Computed values

- elpasolite-type AlNaCs2F6, (001) biaxial strain, ε = +2%: DFT-HSE06 (remark: without LO-TO splitting) highest optical phonon frequency at Γ 522 cm⁻¹
- Ga2Al2BSb5 (R3m): PET-OMat-S (machine-learned potential) (remark: without LO-TO splitting) highest optical phonon frequency at Γ 527 cm⁻¹
- Hg2MgS3 (Cc), uniaxially strained by +3.6% along [010], zero transverse strain: DFT-HSE06 (remark: without LO-TO splitting) highest optical phonon frequency at Γ 317 cm⁻¹
- CdAu3Sc4 (R-3m), pressurized to 3 GPa: DFT-HSE06 (remark: without LO-TO splitting) highest optical phonon frequency at Γ 234 cm⁻¹
- ordered Ba0.25Ca0.75Se (P4/mmm), pressurized to 8 GPa: DFT-r2SCAN (remark: without LO-TO splitting) highest optical phonon frequency at Γ 276 cm⁻¹
- Al3InP2As2 (R3m), pressurized to 4 GPa: DFT-PBEsol (remark: without LO-TO splitting) highest optical phonon frequency at Γ 469 cm⁻¹
- Ra2CdSeO6 (Fm-3m), on the lattice of Ra2ZnSeO6: DFT-PBEsol (remark: without LO-TO splitting) highest optical phonon frequency at Γ 684 cm⁻¹
- YTeI (P4/nmm): DFT-PBEsol (remark: without LO-TO splitting) highest optical phonon frequency at Γ 174 cm⁻¹